DFT results

Nb1 Si4 Ti1 (F222), zirconium substituting for titanium, Zr doping level: 25% / DFT-PBEsol / density of states within about 0.4 eV of the Fermi level 0.267 states/eV per atom
Al4 Cu1 Pt3 (R3), cadmium substituting for aluminum (next to 2 Cu and 5 Pt), Cd doping level: 6.25% / revPBE / density of states within about 0.4 eV of the Fermi level 0.179 states/eV per atom
Ni3 Pt1 Si4 (Pm), cobalt substituting for nickel (site 2 of 3), -1.2% biaxial strain in the (010) plane (indexed on the ordered cell), 16.7% Co doping / DFT-PBE / density of states within about 0.4 eV of the Fermi level 0.285 states/eV per atom
LaB5C (P4mm), N substituting for C, 1 in 4 / DFT-PBE / density of states within about 0.4 eV of the Fermi level 0.273 states/eV per atom
ordered W₀.₅Mo₀.₅N (Pmm2) / AM05 / density of states within about 0.4 eV of the Fermi level 0.525 states/eV per atom
Co2Ni2SiGe (Pm) / RPBE / density of states within about 0.4 eV of the Fermi level 0.734 states/eV per atom / spin polarisation near the Fermi level -24.38 % / largest spin moment on one atom 0.631 μB
NbMoS3Se (P3m1) / PBE+D3(BJ) / density of states within about 0.4 eV of the Fermi level 0.379 states/eV per atom
Cu3 Mg2 Zn1 (R3̄m) / PW91 / density of states within about 0.4 eV of the Fermi level 0.390 states/eV per atom
Se4 Ti3 (P6₃/m) / DFT-r2SCAN / density of states within about 0.4 eV of the Fermi level 0.596 states/eV per atom
TaWSe4 (P-6m2), P substituting for Se (next to 3 Ta), 1 in 16 / DFT (LDA) / density of states within about 0.4 eV of the Fermi level 0.370 states/eV per atom
Ge2 Ni3 Pt1 Si2 (Amm2), antimony substituting for germanium (6-fold site), Sb doping level: 25% / DFT-PBE / density of states within about 0.4 eV of the Fermi level 0.386 states/eV per atom
ordered Ta₀.₅Nb₀.₅MoSe₄, freestanding sheet / DFT-PBEsol (remark: doubtful) / density of states within about 0.4 eV of the Fermi level 0.528 states/eV per atom